Compound  Symmetry  System  Functional  Remark  Result
Ti  P63/mmc, #194  (0001) intrinsic stacking fault with ...ABABCACA... stacking, ε∥ = −2% (biaxial, in-plane, tension positive)  r2SCAN  rough  dilatation normal to the fault plane 0.07 angstrom
the bcc Mo(110) / one sheet of graphene / CsCl-type NiAl(110) junction  -  listed from the bottom up, matched at 19:26:12 surface cells, strained by up to 2.5%, each crystal's close-packed rows turned from the last one's by 5° then 8°, taking the sheet's zigzag rows  r2SCAN+rVV10  an idealized interface  electrons lost per unit area by the lower Mo (Bader analysis, negative if gained) 4.0 e/nm²; net Bader charge per area of the graphene -3.9 e/nm²; areal net Bader charge of the upper NiAl -0.1 e/nm²
the gas-phase dissociation SnFI2 → SnFI + I  -  -  ωB97M-V//ωB97X-D3(BJ)  not checked against measurements  energy required to break the bond at T = 0 K 0.75 eV
Co  Fm-3m  Mn-Mn pair (Mn on Co's site), 108-site supercell, 2.60 Å apart, on lattice sites 2.48 Å apart, sharing 4 host neighbours, parallel moments  RPBE on rescaled r2SCAN geometries  the same calculation in r2SCAN missed its lab check on indium's pairs in Cu and Ag  binding energy (positive for attraction) -0.053 eV
wurtzite GaN  -  (0001) film at -1% biaxial strain, single domain  r2SCAN+rVV10  not checked against measurements  effective thin-film piezoelectric coefficient d33,f (substrate-clamped, along the surface normal) 1.62 pm/V
Cl substituting for Se in free-standing monolayer GaSe  -  -  r2SCAN+rVV10  a lower bound, as the guest's own compounds aren't counted; not checked against measurements  formation energy of the neutral defect under Ga-rich conditions, with μ_Cl referenced to Cl2 gas -0.42 eV; formation energy of the neutral defect under Se-rich conditions, with μ_Cl referenced to Cl2 gas 0.84 eV
amorphous InGaZnO4  -  O atom (bonded to 2 In and 1 Zn; 2.13 Å from the defect) at interstitial H (charge +1; as a hydroxyl; nearest metals Zn at 2.2 Å, Ga at 2.4 Å, In at 2.7 Å, Ga at 2.8 Å and In at 2.9 Å)  r2SCAN  not checked against measurements; a learned potential made the glass; without the cell's charged background, about 0.2 eV higher per unit of positive charge; with the core hole its sign may differ  initial-state chemical shift of the O 1s binding energy from its mean in the defect-free film -0.95 eV; initial-state O 1s core-level shift (CLS) from the same atom's binding energy in the pristine structure 0.11 eV
β-Si3N4  P63/m, #176  nearest-neighbor C_{Si}–B_{Si} pair, charge 0, spin 1/2, about C1 symmetry, nucleus: Si with 4 N at 1.72 to 1.73 Å, 1.72 Å from the atom with the most spin, the higher in isotropic coupling's size of 2 such  DD-PBE0 on HSE06 geometries  the isotropic part lacks core polarization  isotropic ²⁹Si hyperfine parameter A_iso 32.2 MHz; anisotropic ²⁹Si hyperfine constant b (A∥ = a + 2b) 0.57 MHz
wurtzite Al0.67Sc0.33N with Zn on 2.08% of the cation sites and Ti on 2.08% of the cation sites  -  stress-free, one quasi-random Al30Sc16TiZnN48 cell  r2SCAN+rVV10  -  c-axis longitudinal acoustic velocity with piezoelectric stiffening 8.63 km/s
reaction Si3H8* + Br* → SiH3SiH2SiH2* + HBr* on Si-terminated ZrSi2(021) (axes c < a < b)  -  -  harmonic transition-state theory on r2SCAN+rVV10//rev-vdW-DF2  the same calculation in rev-vdW-DF2 missed its lab check on barriers  log₁₀(k_−1/s⁻¹), reverse step, per site with θ = 1 for each reacting adsorbate, T = 300 °C 2.2
Sb-for-W substitution in amorphous WN  -  mean value over the sites sampled  r2SCAN  not checked against measurements; a learned potential made the glass; some hops differ from the host atom's; only 1 site gave a value; sites were chosen for an easy hop of the host's atom  binding energy to a neighboring W vacancy (positive = attractive) 0.26 eV; vacancy-hop activation energy relative to W self-diffusion (migration barrier difference minus binding energy) -1.21 eV
α-cristobalite SiO2(101) with 4.9 single silanols per nm²  -  etch step (*O)2(*S)SiF + CH3F(g) → (*O)2SiF2 + *S(CH3) (CH3F breaking the Si-S back bond; S in place of one of the site's O neighbours), 1.63 nm² cell  HSE06-D3(BJ)//r2SCAN+rVV10  r2SCAN+rVV10 missed its lab check on barriers  barrier height ΔE‡ above the adsorbed pre-reaction complex 1.98 eV; transition-state energy relative to the separated reactants 1.61 eV
homogeneous gas reaction in which GaF3 and SiH2Cl2 swap ligands to yield GaHF2 and SiHCl2F  -  -  transition-state theory with Eckart tunneling on ωB97M-V//ωB97X-D3(BJ)  not checked against measurements  log10 k_HPL at 100 °C (k in cm³/molecule/s) -15.5; log10 k_HPL at 200 °C (k in cm³/molecule/s) -15.3; log10 k_HPL at 300 °C (k in cm³/molecule/s) -15.1; log10 k_HPL at 400 °C (k in cm³/molecule/s) -15.0
SiF2 adsorbed at the Si-terminated (011) face of MnP-structured RhSi, with axes b < a < c  -  -  rev-vdW-DF2  -  nearest surface Rh distance from adsorbate Si 2.33 angstrom; r(F–Si) within the adsorbate 1.61 angstrom
bare (100) face of TiN  -  C atom (bonded to H and 2 N) of intact adsorbed imidazole, adsorbed at a surface density of 0.86 × 10¹⁴ per cm²  PBEsol ΔSCF on r2SCAN+rVV10 geometries  not checked against measurements; the hole is probably overscreened in this small cell  core-level C 1s binding-energy shift (relative to C bonded to H and 2 N in gaseous imidazole, after adding the adsorbate-free surface's work function) -2.34 eV
C2H6 adsorbed on Si-terminated Mo5Si3(110)  -  -  optB88-vdW//rev-vdW-DF2  the same calculation in rev-vdW-DF2 missed its lab check on binding energies  Gibbs adsorption energy within the harmonic approximation at 200 °C and 10 Pa 0.62 eV; Gibbs adsorption energy within the harmonic approximation at 300 °C and 10 Pa 0.81 eV; Gibbs adsorption energy within the harmonic approximation at 400 °C and 10 Pa 0.98 eV
gaseous ZrMeCl2  -  name: dichloro(methyl)zirconium  ωB97M-V//ωB97X-D3(BJ)  a ground state's spin is unsure  Zr-centred 4d character of the orbital holding the additional electron in the structurally relaxed anion 63 %; Zr-centred 5s character of the orbital holding the additional electron in the structurally relaxed anion 33 %; proportion of the added electron's orbital lying outside the occupied shells of the free atoms at the optimized anion geometry 4 %; rms radius of the added electron's orbital at the anion equilibrium geometry 2.0 angstrom
amorphous Ga-Zn oxide (Ga:Zn = 1:2)  -  O atom (bonded to 1 Ga and 3 Zn at 1.84 to 2.04 Å), defect-free, quenched sample 1  HSE06 on r2SCAN geometries  such values missed their lab check; a learned potential made the glass; the sign means little, as η is near 1  oxygen-17 quadrupolar coupling C_Q -2.09 MHz
bcc Ta  -  Mo_{Ta}  PBEsol  this method missed its lab check  ΔEf at a hydrostatic volume change ΔV/V0 = -1.5% -52 meV; ΔEf at a hydrostatic volume change ΔV/V0 = +1.5% 51 meV; change in defect formation energy at -2% biaxial strain in the (110) plane -72 meV; change in defect formation energy at +2% biaxial strain in the (110) plane 58 meV; strain-induced shift in formation energy, uniaxial stress along [100], ε = -1% -8 meV; strain-induced shift in formation energy, uniaxial stress along [100], ε = +1% 10 meV
gas-phase DEA pathway of Nb(NH2)3 with Nb(NH2)2⁻ as the ionic fragment and NH2 as the neutral fragment  -  -  PBE0-D3(BJ)//ωB97X-D3(BJ)  not checked against measurements  thermochemical onset at 0 K 3.53 eV
w-AlN with 12.5% of the cation sites occupied by Mg and 12.5% by Zr (dopants filling adjacent c-planes in sequence)  -  fully relaxed Al36Mg6Zr6N48 supercell  LDA  -  low-frequency dielectric constant for E ⊥ c, clamped cell 9.56; static relative permittivity εr along c at constant strain 10.57
N(CH3)2 loss from AlH(N(CH3)2)* to give AlH* + N(CH3)2* on Al3Ta(110) (Al-terminated)  -  -  rev-vdW-DF2  -  r(Al···N) of the scissile bond in the transition structure 2.85 angstrom; imaginary frequency of the transition state (magnitude, rigid slab) 62 cm^-1; total net Bader charge of the adsorbed species in the TS geometry -0.80 e; ΔZPE‡ (forward) -0.04 eV
gas-phase reaction MoOBr4 → MoOBr3 + Br  -  -  ωB97M-V//PBE0-D3(BJ)  unsure, as CCSD(T) disagrees  bond-breaking enthalpy at 298 K 99.9 kJ/mol; Gibbs free energy of reaction at 298 K and 1 bar 54 kJ/mol; Gibbs free energy of reaction at 500 K and 1 bar 22 kJ/mol; Gibbs free energy of reaction at 700 K and 1 bar -8 kJ/mol
gas-phase dissociative ionization e⁻ + NiCl2(py) → NiCl2 + pyridine⁺ + 2 e⁻  -  py: pyridine  r2SCAN-D4//ωB97X-D3(BJ)  not checked against measurements  thermochemical onset at 0 K 10.19 eV